Computed values

nickel(II) niobate (P2_1/c); r2SCAN+U; formation energy -2.63 eV/atom
Sc5GeSe5 (C2/m); r2SCAN meta-GGA; volume 22.1 Å³/atom
Ta9W (Cmmm); GGA-PBEsol; phonon-limited resistivity at 300 K along the best direction 12.57 μΩ cm; ratio of the highest to the lowest resistivity by direction 1.59; phonon-limited resistivity at 77 K by Ziman's formula 2.82 μΩ cm; rise of the phonon-limited resistivity with temperature at 300 K 0.351 % per K; Drude lifetime of the electrons at 300 K 5.3 fs; plasma energy in PBEsol 7.76 eV
ordered Ta0.75Nb0.25S2 (Imm2); r2SCAN, for the best-conducting or the mean polarisation; energy of the lowest plasmon for the best-conducting or the mean polarisation 1.12 eV
chalcopyrite BeSnAs2; HSE06+D3; magnetic moment 0.00 μB/atom
NaNiO2 (Pmmn); r2SCAN+U; calculated band gap 1.04 eV
LiTi3N4 (Cmmm), spin-orbit: if heavy; phonons alone in r2SCAN, at 300 K; phonon-limited resistivity at 300 K 21.43 μΩ cm; mean free path of electrons at 300 K in r2SCAN, with any correction for spin-orbit coupling 7.4 nm
Ba2Re2O9 (Pnma); HSE06 hybrid DFT; calculated band gap 3.74 eV
Mg7In4 (P-6m2); phonons alone in r2SCAN, at 300 K; mean free path of electrons at 300 K in r2SCAN, with any correction for spin-orbit coupling 11.0 nm; phonon-limited resistivity at 300 K in r2SCAN, with any correction for spin-orbit coupling 16.69 μΩ cm
MgPt2Ga2 (P-3m1); r2SCAN+rVV10; bulk modulus 136 GPa
quadruple perovskite SrCu3Sn4O12; r2SCAN+U; shear modulus 99 GPa; Young's modulus 254 GPa
Sc4Si7 (P-6m2); r2SCAN, from the optical spectrum; plasma energy of the free electrons 3.10 eV
KCu3S2 (R-3m), (0001) surface; r2SCAN+rVV10 (remark: may be polar); surface energy 0.74 J/m2
Zn3Te2S (P2_1); r2SCANh; electronic permittivity 6.67; lowest optical vibration at Γ 42 cm⁻¹; highest vibration at Γ, with the longitudinal shift 314 cm⁻¹
CuAuGa2Te4 (Pc), temperature: 300; r2SCAN meta-GGA; lattice thermal conductivity in its best direction at 300 K by the Boltzmann equation in r2SCAN 1.34 W/(m K); mean lattice thermal conductivity with one isotope of each element at 300 K by the Boltzmann equation in r2SCAN 1.20 W/(m K); share of the heat-carrying phonons' scattering that is by four-phonon collisions at 300 K by the Boltzmann equation in r2SCAN 22.9 %; free path beyond which half of the heat is carried at 300 K by the Boltzmann equation in r2SCAN 79.9 nm; lattice thermal conductivity along a at 300 K by the Boltzmann equation in r2SCAN 1.18 W/(m K); lattice thermal conductivity along b at 300 K by the Boltzmann equation in r2SCAN 1.06 W/(m K)
Rb2GaAlSn4 (C2); r2SCAN meta-GGA; volume 30.7 Å³/atom
Mg2SnGeSb4 (I-4), (110) surface; r2SCAN meta-GGA; surface energy 0.52 J/m2
Pd2Pb5Te2 (R-3m), (10-14) surface; r2SCAN+rVV10; surface energy 0.55 J/m2
CsFe4Te4 (Cmmm), double counting: fixed, bands: r2scan, kelvin: 600; r2SCAN+DMFT at 600 K with a fixed double counting, paramagnetic, with an assumed rate for phonons; resistivity at 600 K by DMFT 1008 μΩ cm
3R-silver aluminium oxide, temperature: 300, carriers: electrons, doping: 19; r2SCAN meta-GGA; electrons' deformation potential 7.2 eV; electronic permittivity, as AMSET was given it 5.3
SrFe2O4 (Pca2_1); HSE06 hybrid DFT; calculated band gap 4.34 eV
CaSn(OH)2S2 (P-3m1); r2SCAN+rVV10; calculated least direct gap 0.93 eV
SnWO4 (Pnna), temperature: 300; Boltzmann equation in r2SCAN; mean lattice thermal conductivity at 300 K by the Boltzmann equation in r2SCAN 1.91 W/(m K); lattice thermal conductivity in its worst direction at 300 K by the Boltzmann equation in r2SCAN 1.80 W/(m K); ratio of the best direction's lattice thermal conductivity to the worst's at 300 K by the Boltzmann equation in r2SCAN 1.16; mean width of the phonons, as a share of their frequency, at 300 K by the Boltzmann equation in r2SCAN 5.47 %; share of the lattice thermal conductivity that is tunnelling between modes at 300 K by the Boltzmann equation in r2SCAN 28.85 %
LiVCl6 (R-3), (0001) surface; r2SCAN+rVV10 (remark: perhaps lowered by a distortion); surface energy 0.39 J/m2
LiTiOF3 (P21); r2SCANh; calculated least direct gap 4.29 eV; density 3.32 g/cm³; energy above competing phases 9 meV/atom
V2Mo2O11 (Pmn21); r2SCAN+U, of the electrons alone, at long wavelengths; birefringence 0.605; refractive index 2.307
CuPtO2 (Pmna), temperature: 300, mass of: Pt, mass: 106.4; Boltzmann equation in the hybrid HSE06, with Pt's mass set to 106.4 (remark: without scattering by spins); mean lattice thermal conductivity at 300 K by the Boltzmann equation in HSE06, with one element's mass changed 65.51 W/(m K); lattice thermal conductivity in its best direction at 300 K by the Boltzmann equation in HSE06, with one element's mass changed 68.68 W/(m K); lattice thermal conductivity in its worst direction at 300 K by the Boltzmann equation in HSE06, with one element's mass changed 61.59 W/(m K); ratio of the best direction's lattice thermal conductivity to the worst's at 300 K by the Boltzmann equation in HSE06, with one element's mass changed 1.12; mean lattice thermal conductivity with one isotope of each element at 300 K by the Boltzmann equation in HSE06, with one element's mass changed 67.21 W/(m K); lattice thermal conductivity along a at 300 K by the Boltzmann equation in HSE06, with one element's mass changed 66.27 W/(m K)
Pd2MoO4 (C2/c), spin-orbit: if heavy; phonons alone in r2SCAN, at 300 K; phonon-limited resistivity at 300 K in r2SCAN, with any correction for spin-orbit coupling 13.94 μΩ cm; mean free path of electrons at 300 K in r2SCAN, with any correction for spin-orbit coupling 20.4 nm
CuHg2ScTe4 (I-42m); a learned potential, on a structure that the potential relaxed and DFT didn't; volume by a learned potential, on a structure that it relaxed and DFT didn't 31.69 Å³ per atom; formation energy by a learned potential, on a structure that it relaxed and DFT didn't -0.461 eV per atom; energy above rivals by a learned potential, on a structure that it relaxed and DFT didn't 104 meV per atom
TbAlB4 (Pbam); r2SCAN meta-GGA; formation energy -0.55 eV/atom
TaNbNi8 (P4/m); r2SCAN meta-GGA; magnetic moment 0.00 μB/atom
La2O2(O2) (C2/m); r2SCAN meta-GGA; density 6.10 g/cm³; energy above competing phases -67 meV/atom; cohesive energy 6.35 eV/atom